Computed values

## α-quartz (SiO2) (0001) with 9.7 geminal silanols per nm² and 2.8 per nm² of added HF, one impact of a neutral 25 eV Ar atom, incident along the normal, on a line that passes 1.49 Å from H 2.4 Å above the top and 1.65 Å from O 1.6 Å above the top, slab at 0 K, depths below the host's highest atom, negative above it
r2SCAN molecular dynamics results
remark: one trajectory, not a mean
projectile nearest-neighbour distance after 1.2 fs: 2.97 Å
projectile nearest-neighbour distance after 7.1 fs: 2.43 Å
projectile nearest-neighbour distance after 13 fs: 1.96 Å
projectile nearest-neighbour distance after 18.9 fs: 1.76 Å
projectile nearest-neighbour distance after 25 fs: 1.78 Å
projectile nearest-neighbour distance after 31.5 fs: 1.88 Å

## Si(100)-2×1 fully covered by Br-Si-Si-Br dimers, one impact of a neutral 15 eV Ar atom, normally incident, offset 0.1 Å from the centre of the widest interatomic gap at the top, straight-line path 1.90 Å from one Si 1.2 Å below the top and 0.15 Å from a second Si 2.5 Å below the top, T_s = 0 K, depth positive into the host from its highest atom, negative above
r2SCAN molecular dynamics results
remark: one trajectory, not a mean
projectile nearest-neighbour distance after 781.5 fs: 4.24 Å

## pristine (100) facet of TiN, one impact of a neutral 25 eV F atom, at normal incidence, aim 0.1 Å from the highest Ti, passing 0.10 Å from Ti at depth 0.2 Å and 0.10 Å from N at depth 2.2 Å, slab at T = 0 K, depths relative to the highest host atom (positive below, negative above)
r2SCAN molecular dynamics results
remark: one trajectory, not a mean
projectile nearest-neighbour distance after 0.5 fs: 3.09 Å
projectile nearest-neighbour distance after 4.2 fs: 2.45 Å
projectile nearest-neighbour distance after 7.9 fs: 1.81 Å
projectile nearest-neighbour distance after 12.5 fs: 1.12 Å
projectile nearest-neighbour distance after 13.3 fs: 1.10 Å
projectile nearest-neighbour distance after 21.5 fs: 2.30 Å